## α-cristobalite SiO2(101) surface with 4.9 single silanol groups/nm², reaction O-SiH2(NEt2)* + H → O-SiH2(NEtCHMe)* + H2 (hydrogen abstraction by a radical; following O-H* + SiH2(NEt2)2 → O-SiH2(NEt2)* + HNEt2; the grafted Si is bonded to one O of the surface), periodic cell with a 1.63 nm² cross section
r2SCAN+rVV10 results
remark: not checked against measurements
activation barrier (from the adsorbed state): 0.02 eV
transition-state energy (relative to the separated reactants): -0.05 eV
reverse barrier (from the adsorbed products): 0.54 eV
overall barrier (largest rise from any state to a later one, desorption included): 0.04 eV